Compound & Symmetry & Theory & Formation enthalpy [eV atom⁻¹] \\
\hline
rhombohedral La3Rh2Sb3 & #166 & r2SCAN & -1.17 \\